First-principles data

- Ti2InN (P63/mmc), (11-20) surface, 7.6 Å film: HSE06 hybrid DFT E_vac − EF 3.4 eV